First-principles data

NiSiO3 (C2/c) by Boltzmann equation in the hybrid HSE06 (remark: without scattering by spins) → ratio of the best direction's lattice thermal conductivity to the worst's at 300 K by the Boltzmann equation in HSE06 2.41, lattice thermal conductivity in HSE06 at 300 K in the worst direction 3.30 W/(m K), mean lattice thermal conductivity at 300 K by the Boltzmann equation in HSE06 5.08 W/(m K)
OsB (P-6m2) by r2SCAN meta-GGA → density 16.18 g/cm³, cohesive energy 7.42 eV/atom, states at Fermi level 0.237 per eV per atom